According to HSE06-D3(BJ)//r²SCAN+rVV10 with a ωB97M-V cluster correction, the etch step (*NH)Si(CH3)3 + HCl(g) → *NH2 + SiCl(CH3)3(g) (HCl breaking the last Si-N back bond) on SiO₂(101) surface in the α-cristobalite phase with a silanol number of 4.9 OH/nm² (single silanols) (1.63 nm² surface cell) (remark: not checked against measurements; a proton is already shared or passed in the adsorbed state) has a pre-reaction adsorption energy (negative = favorable) of -0.85 eV.